Computed values

DFT-r2SCAN gives C_i near the SiO2/4H-SiC(1-100) interface (0.1 Å into the amorphous SiO2 from interface 1, bonded to 1 C + 1 O + 1 Si at charge +2, bonded to 1 C + 3 Si at charge -2) (remark: one site in one model; a metastable level in HSE06; includes a wider rearrangement of the stack; the same calculation in HSE06 missed its lab check) an E_t − E_v (+1/0), 4H-SiC of 0.53 eV.